SCAN gives a freestanding sheet of MoW2S3Se3 (space group Cm, no. 8) (2 layers) (remark: doubtful) a CBM depth below vacuum of 4.27 eV. DFT-PBE gives wurtzite boron monophosphide(10-10) (space group P6_3mc, no. 186) (8.3 Å film) a CBM depth below vacuum of 4.44 eV. DFT-PBEsol gives TiHf2GeO8 (space group P2, no. 3) a static k value of 16.4. DFT-PBEsol gives a Li_Co center in a sheet of cobalt dichloride (8.33% Li) a net magnetic moment of the simulation cell (spin only) of 34 μ_B and a maximum local spin moment of 2.489 μ_B. DFT-PBEsol predicts that Al2NP (space group P3m1) (remark: doubtful: it includes the strain energy of another functional's geometry) has a formation energy from the elements of -0.71 eV/atom. DFT-r2SCAN predicts that an Ag_Pt center in fcc platinum (1 in 27) has a substitutional energy of 0.08 eV. DFT-r2SCAN gives a V_Hf× center in Ti4HfN5 (space group R-3m, no. 166) (40-atom cell) a mean density of states in a window of roughly ±0.4 eV centred on E_F of 0.369 states/eV per atom. rev-vdW-DF2 predicts that a Br_S center (next to 3 Sn) in PtSn2S4Se2 (space group P-3m1, no. 164) (1 in 16) has an a-axis length of 3.715 angstrom, a lattice parameter c of 17.19 angstrom, a ⟨d⟩ from the doped site to its 3 NNs of 2.884 angstrom and a change in cell volume per atom of 2.346 %. revPBE+D3(BJ) predicts that a V_Cd× center in a sheet of cadmium(II) fluoride (36-atom cell) has a net magnetic moment of the simulation cell (spin only) of 2 μ_B and a maximum local spin moment of 0.157 μ_B. DFT-PBEsol predicts that body-centered cubic potassium metal has a mass density of 0.918 g cm⁻³. Experiment gives it a density of 0.86 g/cm³ (cubic, 293 K). DFT (LDA) predicts that CsKSiF6 (space group F-43m) has an effective mass of electrons of 0.52 m₀. DFT-PBE predicts that a slab cut parallel to the (10-10) plane of zirconium mononitride (about 8 Å thick, with Ta for the outermost Zr) has an average nearest-neighbour interatomic distance of 2.204 angstrom, a distance between the outermost atomic planes of 6.661 angstrom and a distance from a substituted site to the nearest host atom in the film of 2.135 angstrom. r2SCAN+rVV10 gives TiHfGe2(010) (space group Amm2, no. 38) (5.7 Å film) (remark: doubtful: it includes the strain energy of another functional's geometry) a surface energy of 1.88 J/m2. DFT-PBEsol gives the (110) surface of In (space group I4/mmm) (13.5 Å film) a work function φ of 3.96 eV. In the lab, In (tetragonal, I4/mmm) shows a work function of 4.12 eV. DFT-PBE predicts that an Al_As× center (site 2 of 2) in Al4SbAs3 (space group P-42m, no. 111) (under +1.5% of biaxial strain in the (001) plane, 64-atom cell, from the pure elements) (remark: doubtful: it includes the strain energy of another functional's geometry) has a formation enthalpy of 3.17 eV. DFT-PBE predicts that GaInN2(11-20) (space group R-3m, no. 166) (7.8 Å film) (remark: doubtful: it includes the strain energy of another functional's geometry) has a surface energy of 1.32 J/m2.